According to r2SCAN+rVV10, a surface Si atom (bonded to 5 O; 2.0 Å below the adsorbate-free surface's top heavy atom) beside reacted CO2 (inserted into a surface Si-O bond) on dried a-SiO₂ with strained, exposed Si atoms and 1.4 free OH groups per nm² (surface coverage 0.69 nm⁻²) (remark: one small patch, and a learned potential made the glass; the surface is metastable, as it has a lower form; other products may be lower) has a minimum bond distance r_min(Si–O) of 1.68 Å and a distance from Si to its farthest bonded O neighbor of 2.01 Å.